Calculated properties

bare r-TiO2(110) (rutile phase), C atom (in C2H5; bonded to 3 H and C) of the adsorbed product of the step ZnEt2 → ZnEt* + Et*, surface concentration Γ = 0.87 nm⁻² by r²SCAN on r²SCAN+rVV10 geometries (remark: the product may have lower forms) => Bader charge of C (ground state) -0.01 e, Bader charge of C (with the core hole, counting its charge) -1.14 e, adsorbate's gain of Bader electrons with the core hole (which overstates the charge transfer) 0.24
substrate-free HfO2 film with a thickness of 8 cation layers, cut parallel to the (011) plane of the polar Pca21 crystal, polar axis [001], HF-covered surfaces (1 HF/37 Å² each) by r²SCAN+rVV10 (remark: not checked against measurements; the bare film is only metastable; it may have no barrier to the lower form; sensitive to the arrangement of H; only metastable) => change in ionisation energy from the bare film (from the bulk band edge, mean of both faces) 1.78 eV
4H-CSi, complex of a P substitutional on Si and a vanadium substitutional on Si, 4H polytype, charge +1, spin 1/2, on the quasi-cubic site of Si and the quasi-cubic site of Si, about C1 symmetry, nucleus: Si with 4 C at 1.88 to 1.90 Å, 3.13 Å from the atom with the most spin, mean of 2 alike by DD-PBE0 on HSE06 geometries => net spin on the atom (in its Voronoi cell) 0.006 electrons
Hf2Si2O5N2 with an amorphous structure, reaction Hf-O + HCl → Hf-Cl + H-O of one molecule with one Hf-O bond, attack on Hf (linked to 4 O, 2 N) with O leaving (linked to 1 Si, 2 Hf, at 93° and 135° to the breaking bond), for one representative linkage of 2.22 Å by PBE0-D3(BJ) on r²SCAN+rVV10 geometries (remark: a learned potential made the glass; the molecule splits at another bond first) => computed gap of the cell at Γ (in the product) 5.20 eV
OH⁻-mediated Si–Ge bond scission in the SiGe model cluster Si(OH)F2-GeH3 in water, with 3 extra explicit water molecules and 1 M etchant, via an associative route by ωB97M-V/SMD//B3LYP-D4 (remark: this method missed its lab check) => electronic energy of the product complex relative to the separated reactants -223.0 kJ/mol
N(CH3)2 adsorbate on Si-terminated NbSi2(10-12) bearing 5.9 C atoms nm⁻², surface cell area 1.53 nm² by optB88-vdW//rev-vdW-DF2 (remark: the same calculation in rev-vdW-DF2 missed its lab check on clean surfaces; the surface itself rearranges; the layer rearranges into a lower form than its reference; the search may have missed a lower arrangement of the layer; the layer is metastable) => formation energy (against CH4(g), NH3(g) and H2(g)) 1.13 eV, change in adsorption energy from the clean surface (positive if weaker) 0.63 eV
amorphous SrTiO3, reaction Sr-O + NH3 → Sr-NH2 + H-O of one molecule with one Sr-O bond, at one 2.5 Å bond picked as typical, with the attacked Sr bonded to 8 O, and the leaving O to 1 Ti and 4 Sr at angles of 87°, 95°, 104° and 105° to the bond by rev-vdW-DF2 on r²SCAN+rVV10 geometries (remark: not checked against measurements; a learned potential made the glass; other bonds change too; the search is unsure in glasses with a metal) => energy of the molecule beside the bond before it reacts (relative to the free gas and the empty glass) 0.55 eV
HfZrO4 (hafnium zirconium oxide) in Pc, Sc–Y defect pair (Sc_Hf–Y_Zr), polar orthorhombic phase, Hf and Zr in alternate (001) planes, charge -1, spin 1/2, about C1 symmetry, nucleus: Y with 8 O at 2.15 to 3.07 Å, part of the defect, 2.37 Å from the atom with the most spin by PBEsol on HSE06 geometries (remark: this charge is never the stable one; the isotropic part lacks core polarization) => isotropic ⁸⁹Y hyperfine coupling a 1.24 MHz, axial ⁸⁹Y hyperfine coupling b (A∥ = a + 2b) -0.57 MHz